Computed values

r2SCAN+rVV10 predicts that a neutral Se vacancy (site 1 of 6) in TaPt3Se6Te2 [P3m1] (36-atom cell, from the pure elements) (remark: doubtful: it includes the strain energy of another functional's geometry) has an E_form of 2.7 eV.

r2SCAN+D3(BJ) gives a neutral Cu-on-Au antisite defect in Au4Cu3In [C2/m] (32-atom cell, μi = μi(pure element)) an E_form of 0.3 eV.